Calculated properties

(102) La<sub>16</sub>RhSi<sub>11</sub> surface (P-4) by r²SCAN => γ<sub>surf</sub> 1.01 J m-2
Fe3Zn2 (P-1) by r²SCAN => degree of elongation of the equilibrium particle shape 1.07, flatness of the equilibrium crystal shape 1.042, mean specific surface energy of the Wulff polyhedron 1.80 J m-2, formation energy of a 5-nanometer particle 0.202 eV/atom, sphericity of the Wulff shape 0.95
La<sub>3</sub>Sb<sub>2</sub>Te (Immm) by r²SCAN+rVV10 => computed E<sub>g</sub> 0.00 eV
(121) HfTaRe surface (Imma) by r²SCAN => work function φ 4.12 eV
ilmenite-type cadmium metagermanate by r²SCAN+rVV10 => bulk elastic modulus 182 GPa
Bi<sub>3</sub>ScO<sub>6</sub> (R-3), neutral Sc monovacancy, under scandium-rich conditions by r²SCAN => energy of formation 10.04 eV
(010) InSbSe surface (Pnma), atoms: as cut by r²SCAN+rVV10 => ionisation potential from a semi-local functional 4.98 eV, χ (semilocal DFT) 4.10 eV
La4TiN5 (I4) by r²SCAN => total magnetic moment per atom 0.00 Bohr magnetons per atom